DFT results

compound & space group & system & functional & result \\
\hline
Fe2PtNi & Pmmm & - & GGA-PBEsol & a-axis length 2.615 Å; cell parameter along the b axis 3.611 Å; c-axis lattice parameter 5.155 Å; density ρ 12.47 g cm⁻³; mean NN distance 2.484 Å; minimum interatomic distance 2.413 Å \\
YScGeSiO7 & P1, no. 1 & - & SevenNet-0+D3(BJ) (machine-learned potential) & volume 12.8 Å³/atom \\
Sb$_{2}$Se$_{3}$ (antimony(III) selenide) & Pnma, #62 & freestanding sheet, 2-layer stack & PBE+D3(BJ) & electron effective mass 0.19 m₀ \\
Li$_{2}$H$_{2}$SeO$_{5}$ & P2$_{1}$, #4 & N atom occupying an O lattice site (N$_{O}$) (site 3 of 5), 5% N-doped & SCAN & calculated maximum bandgap in the neighbourhood of the Fermi energy 1.903 eV; calculated HOMO-LUMO energy gap ΔE$_{HL}$ 1.872 eV \\